Q: What does r²SCAN give for rhombohedral Sc4Ru2PtSn (R-3m, rhombohedral)?
A: The calculated band gap with spin-orbit coupling is 0.00 eV.

Task: estimate the r2SCAN+rVV10 result for monoclinic Tl2B2Se7 (C2/c, monoclinic).
Answer: electron density of states mass 3.8 m_e, effective density of conduction states at 300 K 1.9e+20 per cm³, distance to the next conduction band 0.07 eV, hole mass 0.99 m_e, hole density of states mass 1.9 m_e and effective density of valence states at 300 K 6.5e+19 per cm³

Q: What does r2SCAN with spin–orbit coupling give for YInGa2Cl6 (R3)?
A: The valence spin splitting is 0.00 meV and the conduction spin splitting is 48 meV.

Task: estimate the r2SCAN+U result for monoclinic MnSiO3 (manganese(II) metasilicate) (C2/c, monoclinic).
Answer: electron mass (at 7° from the normal to the ab plane) 0.45 m_e, electron mass (along b) 0.47 m_e and electron mass (at 7° from a) 0.50 m_e